Task: estimate the r2SCAN result for tetragonal Ag-Co-Al compound Ag₄CoAl₅ (P4/mmm).
Answer: density 6.774 g/cm³, mean distance to the nearest neighbour 2.706 Å, lattice constant a 2.914 Å, lattice constant c 18.06 Å and mean distance from the Ag site to its first shell of neighbours 2.899 Å

Q: What does HSE06 give for tetragonal MgAu₂SiTe₄ (I-42m)?
A: The calculated smallest direct gap is 0.704 eV.

Task: estimate the r2SCAN result for tetragonal In₃N₂As (I-4m2).
Answer: lowest optical phonon at the zone centre (negative if imaginary) 63.18 cm⁻¹

Task: estimate the r2SCAN result for hexagonal LuCo₃CuC (lutetium cobalt copper carbide) (P6/mmm) (-0.8% uniaxial strain along [0001]).
Answer: mean transverse strain 0.212 %

Task: estimate the SevenNet-l3i5 (machine-learned potential) result for rhombohedral Pb₄CdS₃Se₂ (R3m) (+1.5% biaxial strain in the (11-20) plane).
Answer: volume 27.2 Å³ per atom

Task: estimate the MS2 result for orthorhombic BaInCuS₃ (barium indium copper sulfide) (Cmcm).
Answer: calculated band gap 0.62 eV

Task: estimate the HSEsol+SOC result for monoclinic CaSeF (C2/m).
Answer: lowest optical phonon at the zone centre (negative if imaginary) -47.56 cm⁻¹

Task: estimate the PBEsol+DMFT result for HfZr3Co4Pd4In4 (P-43m).
Answer: largest lasting moment of a d shell in the paramagnet 1.052 μB, largest instantaneous moment of a d shell 1.632 μB and mass enhancement of the quasiparticles 2.932

Task: estimate the r2SCAN result for tetragonal GeSnSTe (P4/mmm) (at 4 GPa).
Answer: change in volume -6.392 %

Q: What does PET-OMat-S (machine-learned potential) give for monoclinic V-Pd-Au compound VPd₆Au₂ (C2/m) (+3% shear strain between [001] and [010])?
A: The energy relative to the unstrained cell is 3.529 meV/atom and the shear stress is 2.424 GPa.

Task: estimate the HSE06 result for Au6In5Bi (R32) (+1.5% uniaxial strain along [1-100]).
Answer: density of states within about 0.4 eV of the Fermi level 0.315 states/eV per atom, energy relative to the unstrained cell 0.324 meV/atom and uniaxial stress, positive in tension 0.419 GPa

Q: What does LDA give for orthorhombic Hf₄Zr₂FeAs₂ (hafnium zirconium iron arsenide) (Amm2)?
A: The density of states within about 0.2 eV of the Fermi level is 0.912 states/eV per atom.